formula & space group & system & functional & remark & ⁹⁵Mo Fermi-contact hyperfine constant [MHz] & anisotropic ⁹⁵Mo hyperfine constant b (A∥ = a + 2b) [MHz] \\
\hline
wurtzite AlN & P63mc & Mo on Al's site, charge 0, spin 1/2, about Cs symmetry, nucleus: Mo with 5 N at 1.98 to 2.63 Å, part of the defect and with the most spin & DD-PBE0 on HSE06 geometries & transition-metal guests' couplings missed their lab check; the ground state is unsure; the orbital term is left out, and may be large & 78.2 & 26.6 \\